Au6Ag2Zn3 (C2/m), (001) slab, 10.3 Å film / hybrid DFT (HSE06) / computed band gap 0.00 eV
In2GaNSb2 (P3m1), (11-20) slab, 6.2 Å film / hybrid DFT (HSE06) / computed band gap 0.63 eV